Calculated properties

Rb2MoO2S2 in C2/c, (001) surface, 8.4 Å film
functional: optB88-vdW
conduction band minimum below the vacuum level: 3.31 eV

AuRhZr (100) surface in I4mm, tetragonal, slab thickness = 8.5 Å
functional: PBEsol
surface energy σ: 2.15 J m⁻²

Pb3Zr5 in P63/mcm, hexagonal, neutral H_i, Pb-rich limit, 32-atom supercell
functional: vdW-DF-C09
remark: doubtful: it includes the strain energy of another functional's geometry
energy of formation: -0.61 eV

AlPSSi in P3m1, trigonal, ultrathin sheet, 1 ML
functional: LDA
formation energy from the elements: -0.52 eV per atom

Ca2CdI6 in P-31m, trigonal, ultrathin sheet, layer count 4
functional: LDA
remark: doubtful
conduction-band effective mass: 0.54 mₑ

AuPt2Zn6 (010) surface in C2/m, monoclinic, slab thickness = 3.8 Å
functional: r2SCAN
density of states within about 0.2 eV of the Fermi energy: 0.306 states/eV per atom

LaRhP in I41md
functional: HSE06
computed bandgap energy: 0.00 eV
experiment: band gap 0 eV (a metal, no gap)

NaLuSe2 in R-3m
functional: PET-OMAD-S (machine-learned potential)
V/N: 24.3 Å³ per atom